{"formula": "La3P2S", "sg": "P-3m1", "case": "neutral antisite P on the S sublattice, periodic cell with 54 atoms", "xc": "r2SCAN meta-GGA", "density of states within about 0.4 eV of the Fermi level [states/eV per atom]": 0.283}
{"formula": "tellurium tetrabromide", "sg": "P-1", "case": "neutral Te vacancy, periodic cell with 30 atoms", "xc": "HSE06+D3(BJ)", "calculated widest gap near the Fermi level [eV]": 2.233, "calculated gap between filled and empty levels [eV]": 2.233}
{"formula": "BaSrFeO4", "sg": "Cmcm", "xc": "HSE06 hybrid DFT", "density of states within about 0.4 eV of the Fermi level [states/eV per atom]": 0.062, "largest spin moment on one atom [μB]": 3.603}
{"formula": "In5N2As2Sb", "sg": "Cm", "case": "neutral N vacancy (site 1 of 2), 30-atom cell, from the pure elements", "xc": "r2SCAN meta-GGA", "remark": "doubtful: it includes the strain energy of another functional's geometry", "defect formation energy [eV]": 0.97}